Computed values

At the r2SCAN+U level, Fe$_{15}$Ge$_8$O$_{36}$ in P$\bar{1}$ shows a density of states effective mass for electrons of 15 mₑ, a conduction-band effective DOS at room temperature of 1.4e+21 cm⁻³, a CB1–CB2 separation within the CBM spin channel of 0.02 eV, a density-of-states mass m$_d$* for holes of 10 mₑ, an effective DOS N$_v$ (T = 300 K) of 8.5e+20 cm⁻³ and an E(VB) − E(VB−1) in the spin channel of the valence-band maximum of 0.09 eV.
According to r2SCAN+U+rVV10, Cl$_4$CsCuK in P2$_1$/m has a net magnetic moment μ of 0.00 μ_B/atom.
According to r2SCAN+rVV10 shifted to the HSE06 gap, C$_{16}$H$_{14}$F$_2$O$_3$S in P1 has a static refractive index n(0) of 1.75, a high-frequency relative permittivity of 3.05, an optical constant n at 589 nm of 1.78, a long-wavelength Δn of 0.110, a birefringence (λ = 589 nm) of 0.121 and a ν$_d$ of 26.
At the r²SCAN level, CoPd$_2$Sn$_6$ in P2$_1$/c shows a number of 5p electrons per tin atom in filled states of 2.5 and a centroid of the occupied Sn 5p PDOS (E$_F$ = 0) of -3.47 eV.
According to HSE, Ba2CuSi2O7 in P-421m has a maximum absolute local magnetic moment on Cu (atomic-sphere integration) of 0.77 μ_B.
According to r²SCAN, LiCa2InGe2 in Pnma has a hole mass along the b-axis of 0.092 mₑ, a hole effective mass along c of 0.45 mₑ and a m$_h$* along a of 0.55 mₑ.
At the HSE level, CeDy$_3$Rb$_4$S$_8$ in R$\bar{3}$m (remark: 4f levels left out) shows a calculated energy band gap of 2.82 eV.
At the HSE level, La$_2$O$_4$ in C2/m shows a calculated energy band gap of 4.52 eV.